the polar Pca2₁ phase of ZrO2 with 6.25 cat.% In and compensating vacancies on 1.56% of O sites (+2% biaxially strained (001) film, disorder represented by a single Zr30In2O63 SQS, concerted polarization flip via Pbcm as the oxygens pass between cations from one side of their plane to the other) was studied in r2SCAN+rVV10 (remark: this method missed its lab check; real films switch at far lower fields), where its intrinsic coercive field from the path's steepest slope (forward) equals 15.9 MV/cm and its intrinsic coercive field from the path's steepest slope (backward) equals 13.8 MV/cm.